{"compound": "Li₄Ga₃H₁₂(BH₄)", "space_group": "Pm", "method": "DFT-r2SCAN", "volume [Å^3/atom]": 10.2}